1. hexagonal Ru (P63/mmc), C-Cl pair, with C interstitial and Cl substituting off-center for Ru,, 96-atom host supercell: RPBE on rescaled r²SCAN geometries (remark: not checked against measurements; may include binding to the vacancy beside Cl; the interaction reaches far, so further shells and periodic images may matter; only an order of magnitude, with no vibrational entropy) log10 of the equilibrium association constant K = [XY]/([X][Y]) in dilute solution at 100 °C (pair and free-solute concentrations per host atom) 6.9, log10 of the equilibrium association constant K = [XY]/([X][Y]) in dilute solution at 400 °C (pair and free-solute concentrations per host atom) 4.1
2. cubic Cu (Fm-3m), Ni_Cu–Cl_Cu defect pair, 108-atom host supercell: r²SCAN (remark: not checked against measurements; only an order of magnitude, with no vibrational entropy) log10 of the equilibrium association constant K = [XY]/([X][Y]) in dilute solution at 100 °C (pair and free-solute concentrations per host atom) 1.8, log10 of the equilibrium association constant K = [XY]/([X][Y]) in dilute solution at 400 °C (pair and free-solute concentrations per host atom) 1.7
3. Mo (Im-3m), Cu-O pair (Cu on Mo's site and interstitial O), 108-site supercell: PBEsol on rescaled r²SCAN geometries (remark: not checked against measurements; the interaction reaches far, so further shells and periodic images may matter; only an order of magnitude, with no vibrational entropy) log10 of the equilibrium association constant K = [XY]/([X][Y]) in dilute solution at 100 °C (pair and free-solute concentrations per host atom) 13.9, log10 of the equilibrium association constant K = [XY]/([X][Y]) in dilute solution at 400 °C (pair and free-solute concentrations per host atom) 7.9
4. orthorhombic NiSi (Pnma), Pt-C complex (substitutional Pt and off-center substitutional C on two Ni sites), structure type: MnP, supercell size: 96 sites: PBEsol on rescaled r²SCAN geometries (remark: not checked against measurements; may include binding to the vacancy beside C; the interaction reaches far, so further shells and periodic images may matter; only an order of magnitude, with no vibrational entropy) log10 of the equilibrium association constant K = [XY]/([X][Y]) in dilute solution at 100 °C (pair and free-solute concentrations per host atom) 3.7, log10 of the equilibrium association constant K = [XY]/([X][Y]) in dilute solution at 400 °C (pair and free-solute concentrations per host atom) 2.3
5. cubic Al (Fm-3m), pair of substitutional molybdenum (replacing aluminum) and interstitial oxygen atoms, 108-atom host supercell: PBEsol on rescaled r²SCAN geometries (remark: not checked against measurements; may not be converged with the k-mesh; only an order of magnitude, with no vibrational entropy) log10 of the equilibrium association constant K = [XY]/([X][Y]) in dilute solution at 100 °C (pair and free-solute concentrations per host atom) 1.7, log10 of the equilibrium association constant K = [XY]/([X][Y]) in dilute solution at 400 °C (pair and free-solute concentrations per host atom) 1.4